Computed values

RPBE ΔSCF on r²SCAN+rVV10 geometries gives a surface Ni atom (bonded to 4 Si, and to Cl of the adsorbate; 0.1 Å above the adsorbate-free surface's top heavy atom) beside intact adsorbed Si2Cl6 on clean NiSi(010) (Pnma setting, b the shortest axis) (coverage 0.89 per nm²) (remark: its lab check passed, but had no case like this; the thin slab distorts; the surface is metastable, as it has a lower form; at best metastable, as a reacted form is lower) a core-level Ni 2p3/2 binding-energy shift (relative to the substrate's own line) of -0.85 eV.